Calculated properties

At the HSE06 level, Ag1 Mn1 O2 (C2/m) (-2% biaxial strain in the (100) plane) (remark: not the ground state) shows a lowest optical phonon at the zone centre (negative if imaginary) of 76.92 cm⁻¹.